DFT results

## Si, substitutional Cr atom, charge -1, spin 3/2, about C3v symmetry, nucleus: Si with 4 Si at 2.36 Å, 3.84 Å from the atom with the most spin, mean of 6 alike
PBEsol on HSE06 geometries results
remark: the isotropic part lacks core polarization
²⁹Si isotropic hyperfine coupling constant: -7.35 MHz
²⁹Si dipolar hyperfine coupling T (A∥ = a_iso + 2T): -0.01 MHz

## 4H-SiC [P63mc], Cu on Si's site, 4H polytype, charge -2, spin 1/2, on the hexagonal site of Si, about Cs symmetry, nucleus: Si with 4 C at 1.81 to 1.91 Å, 3.08 Å from the atom with the most spin, mean of 2 alike
r2SCAN on HSE06 geometries results
remark: the isotropic part lacks core polarization
²⁹Si isotropic hyperfine coupling constant: -7.79 MHz
²⁹Si dipolar hyperfine coupling T (A∥ = a_iso + 2T): -0.93 MHz

## low quartz (SiO2), complex formed by a C dopant on an O site and a C dopant on an O site, charge -1, spin 1/2, about C1 symmetry, nucleus: Si with 3 O at 1.63 to 1.66 Å and 1 C at 1.81 Å, 1.81 Å from the atom with the most spin
PBEsol on HSE06 geometries results
remark: the isotropic part lacks core polarization
²⁹Si isotropic hyperfine coupling constant: 8.52 MHz
²⁹Si dipolar hyperfine coupling T (A∥ = a_iso + 2T): -4.72 MHz

## β-Si3N4 [P6_3/m], Ge dopant on a N site, charge +2, spin 1/2, on the N site with 3 Si at a mean 1.73 Å, about C1 symmetry, nucleus: Si with 3 N at 1.70 to 1.71 Å and 1 Ge at 2.23 Å, 2.23 Å from the atom with the most spin
r2SCAN on HSE06 geometries results
remark: this charge is never the stable one; the isotropic part lacks core polarization
²⁹Si isotropic hyperfine coupling constant: -12.5 MHz
²⁹Si dipolar hyperfine coupling T (A∥ = a_iso + 2T): -3.80 MHz

## Si2N2O [Cmc21], O on N's site next to interstitial H, charge -1, spin 1/2, about C1 symmetry, nucleus: Si with 1 O at 1.76 Å, 3 N at 1.77 to 1.82 Å and 1 Si at 2.48 Å, with the most spin
r2SCAN on HSE06 geometries results
remark: this charge is never the stable one; the isotropic part lacks core polarization
²⁹Si isotropic hyperfine coupling constant: -467 MHz
²⁹Si dipolar hyperfine coupling T (A∥ = a_iso + 2T): -28.4 MHz

## Ga1 In1 O4 Zn1 [P2/m], complex formed by a Si dopant on a Ga site and a Ga monovacancy, Ga and Zn ordered in rows, charge -1, spin 1/2, about C1 symmetry, nucleus: Si with 4 O at 1.60 to 1.68 Å, part of the defect, 5.35 Å from the atom with the most spin
HSE06 results
remark: this charge is never the stable one; the isotropic part lacks core polarization
²⁹Si isotropic hyperfine coupling constant: 0.03 MHz
²⁹Si dipolar hyperfine coupling T (A∥ = a_iso + 2T): -0.08 MHz

## zinc-blende SiGe [F-43m], H at an interstitial site, an ordered alloy, charge 0, spin 1/2, about C3v symmetry, nucleus: Si with 4 Ge at 2.40 to 2.41 Å and 1 H at 2.54 Å, 5.92 Å from the atom with the most spin, mean of 3 alike
DD-PBE0 on HSE06 geometries results
remark: this charge is never the stable one; probably depends on the cell's size; sensitive to the k-mesh; the isotropic part lacks core polarization
²⁹Si isotropic hyperfine coupling constant: -0.52 MHz
²⁹Si dipolar hyperfine coupling T (A∥ = a_iso + 2T): -2.29 MHz